First-principles data

hexagonal KPd2Ge (space group P63/mmc) by r2SCAN -> shear modulus 16 GPa, Young's modulus 43 GPa
CoPt (space group Cmcm), (041) surface by r2SCAN -> surface energy 1.9 J/m2
rhombohedral Zr3O2 (space group R-3c) by r2SCAN -> density 7.06 g/cm³, energy above competing phases 64 meV/atom, cohesive energy 6.84 eV/atom, states at Fermi level 0.16 per eV per atom
rhombohedral MgHfF6 (space group R-3) by r2SCAN -> bulk modulus 12 GPa
monoclinic Cs2Cu3InTe4 (space group C2/c) by r2SCAN+rVV10 -> formation energy -0.6 eV/atom
smithsonite (ZnCO3) (space group R-3c) by r2SCAN -> net magnetic moment 0.0 μB/atom
BaNb2O6 (space group C2221) by the study of doping limits (r2SCAN, against HSE06's band edges) -> p-type doping limit above the valence-band top 2.24 eV
monoclinic KNaGa2Ti4O12 (space group P21/m) by r2SCAN -> shear modulus 34 GPa, Young's modulus 89 GPa
tetragonal Cs2Mg2RhSb3O12 (space group P-4) by r2SCAN -> bulk modulus 73 GPa
rhombohedral Rb4CaF6 (space group R-3c) by r2SCAN+rVV10 -> formation energy -3.3 eV/atom
hexagonal Co3NiIr2 (space group P-62m) by r2SCAN -> largest atomic moment 2.09 μB, magnetisation 1.19 T, size of the spin polarisation at Fermi level 22 %, lead of parallel spins over the best other order 101 meV per magnetic atom
LaBi2CuO4Br2 (space group I-4m2), (001) surface, slab: large by the study of adsorption in HSE06 (starting from r2SCAN's structures) -> adsorption energy of CO by HSE06 -0.77 eV
orthorhombic CaCoSi2 (space group Cmcm) by r2SCAN -> bulk modulus 102 GPa
tetragonal KNaSr2Ti2Ta2N8 (space group P4mm) by r2SCAN -> density 5.49 g/cm³, energy above competing phases 64 meV/atom, cohesive energy 5.62 eV/atom
ZnGaAlGeN4 (space group I-4), Be on Al's site by the study of a defect (r2SCAN, against HSE06's band edges, with one trapped carrier's self-interaction removed) -> dopant's formation energy in mid-gap 1.35 eV
orthorhombic KCuZnTiSe3S (space group Ama2), point defect P_S by r2SCAN, against HSE06's band edges -> defect's acceptor level, above the valence-band top 0.60 eV, defect's deepest level, from the nearer band edge 0.60 eV, peak energy of the acceptor's emission 1.58 eV, defect's classical barrier to capture 2.02 eV
tetragonal lanthanum monosilicide (space group I41/amd) by revTPSS -> density 5.51 g/cm³, states at Fermi level 1.03 per eV per atom; vs lab value: LaSi (Pnma): density 5.43 g/cm³ (X-ray)
rhombohedral LiAl2SbO6(01-15) surface (space group R3) by r2SCAN (remark: may be polar) -> surface energy 1.9 J/m2
Pd7Tl (space group P4/mmm) by r2SCAN -> density 12.55 g/cm³, energy above competing phases 12 meV/atom, cohesive energy 3.96 eV/atom, states at Fermi level 1.12 per eV per atom
orthorhombic BaNb2O4 (space group Pbcm), gap: HSE06, wavelength: 589, thickness: 500 by r2SCAN with independent particles and HSE06's gap -> spread of the onset of absorption between polarisations 0.27 eV, absorption coefficient at 589 nm 13.64 per μm, limiting solar efficiency of a film 500 nm thick 27.2 %, electronic permittivity by independent particles 7.76
SrPd2Bi2 (space group I4/mmm) by PBEsol -> net magnetic moment 0.0 μB/atom
tetragonal Sr4In2N (space group I41/amd) by r2SCAN -> density 4.69 g/cm³, energy above competing phases -24 meV/atom, cohesive energy 3.04 eV/atom, states at Fermi level 0.42 per eV per atom; vs lab value: density 4.69 g/cm³ (tetragonal, calculated from X-ray cell)
IrSnGe (space group C2/m) by r2SCAN -> density 11.27 g/cm³, cohesive energy 4.98 eV/atom, states at Fermi level 0.247 per eV per atom
monoclinic Tm2OS2 (space group P21/c) by r2SCAN+rVV10 -> formation energy -3.0 eV/atom
orthorhombic Cs2MgSe2 (space group Ibam) by r2SCAN+rVV10 -> bulk modulus 22 GPa
monoclinic CsNbOF4 (space group C2) by DD-RSH-CAM with spin-orbit coupling -> calculated excess of the least direct gap over the band gap by DD-RSH-CAM 0.04 eV
Cu3AsTe4 (space group P-43m) by r2SCAN -> formation energy -0.1 eV/atom
L21 Ru2TaGa by r2SCANh -> calculated band gap 0.3 eV
CsHf6Te2 (space group Cmce) by r2SCAN+rVV10 -> calculated band gap 0.0 eV
Ba2Zr6BCl17 (space group I4/m) by r2SCAN+rVV10 -> net magnetic moment 0.0 μB/atom
monoclinic KSbS3 (space group P21) by r2SCAN -> density 2.93 g/cm³, energy above competing phases 56 meV/atom, cohesive energy 3.09 eV/atom
orthorhombic zinc aluminum telluride (space group Pmn21) by r2SCAN -> density 4.79 g/cm³, energy above competing phases 9 meV/atom, cohesive energy 3.10 eV/atom; vs lab value: ZnAl2Te4 (defect chalcopyrite (uncertain), I-4): density 4.95 g/cm³